DFT results

Calculations on orthorhombic intermetallic Sr$_2$Pt$_3$Zn$_5$ (Ibam, #72) with DFT (r2SCAN) yield a Drude plasma energy ħΩ_p of 3.33 eV, a root-mean-square Fermi velocity of 4.41 ×10⁵ m/s, a ρλ of 21.5 ×10⁻¹⁶ Ω m², a smallest principal plasma frequency of 3.13 eV, a highest plasma frequency ω$_p$ in any direction of 3.61 eV and an electrical resistivity times electron mean free path (ρ·λ) for transport along the best axis of 18.1 ×10⁻¹⁶ Ω m².

With DFT (r2SCAN), we obtain for Ca6SbO8 (Fm-3m) a Drude plasma energy ħΩ_p of 1.87 eV, a root-mean-square Fermi velocity of 3.42 ×10⁵ m/s and a ρλ of 49.9 ×10⁻¹⁶ Ω m².

With DFT (r2SCAN), we obtain for tetragonal intermetallic Ga$_6$Al (P4/nbm, #125) a Drude plasma energy ħΩ_p of 6.49 eV, a root-mean-square Fermi velocity of 9.16 ×10⁵ m/s, a ρλ of 11.4 ×10⁻¹⁶ Ω m², a smallest principal plasma frequency of 6.36 eV, a highest plasma frequency ω$_p$ in any direction of 6.55 eV and an electrical resistivity times electron mean free path (ρ·λ) for transport along the best axis of 11.2 ×10⁻¹⁶ Ω m².

With DFT (r2SCAN), we obtain for orthorhombic intermetallic La$_2$Rh$_2$Zn (Immm, #71) a Drude plasma energy ħΩ_p of 4.08 eV, a root-mean-square Fermi velocity of 4.26 ×10⁵ m/s, a ρλ of 13.7 ×10⁻¹⁶ Ω m², a smallest principal plasma frequency of 3.74 eV, a highest plasma frequency ω$_p$ in any direction of 4.68 eV and an electrical resistivity times electron mean free path (ρ·λ) for transport along the best axis of 10.5 ×10⁻¹⁶ Ω m².

With DFT (r2SCAN), we obtain for Cu2NdGe2 (I4/mmm) a Drude plasma energy ħΩ_p of 5.15 eV, a root-mean-square Fermi velocity of 8.65 ×10⁵ m/s and a ρλ of 16.4 ×10⁻¹⁶ Ω m².

With DFT (r2SCAN), we obtain for tetragonal intermetallic Ta$_2$Sn (I4/mmm, #139) a Drude plasma energy ħΩ_p of 4.40 eV, a root-mean-square Fermi velocity of 6.17 ×10⁵ m/s, a ρλ of 16.9 ×10⁻¹⁶ Ω m², a smallest principal plasma frequency of 4.18 eV, a highest plasma frequency ω$_p$ in any direction of 4.82 eV and an electrical resistivity times electron mean free path (ρ·λ) for transport along the best axis of 14.5 ×10⁻¹⁶ Ω m².

With DFT (r2SCAN), we obtain for YHf2Zn6 (P6/mmm) a Drude plasma energy ħΩ_p of 4.30 eV, a root-mean-square Fermi velocity of 5.35 ×10⁵ m/s, a ρλ of 14.7 ×10⁻¹⁶ Ω m², a smallest principal plasma frequency of 3.81 eV, a highest plasma frequency ω$_p$ in any direction of 5.14 eV and an electrical resistivity times electron mean free path (ρ·λ) for transport along the best axis of 10.3 ×10⁻¹⁶ Ω m².

Calculations on rhombohedral Pt$_6$Ba$_2$GeSb (R$\bar{3}$m, #166) with DFT (r2SCAN) yield a Drude plasma energy ħΩ_p of 3.46 eV, a root-mean-square Fermi velocity of 5.27 ×10⁵ m/s, a ρλ of 23.3 ×10⁻¹⁶ Ω m², a smallest principal plasma frequency of 2.20 eV, a highest plasma frequency ω$_p$ in any direction of 3.95 eV and an electrical resistivity times electron mean free path (ρ·λ) for transport along the best axis of 18.2 ×10⁻¹⁶ Ω m².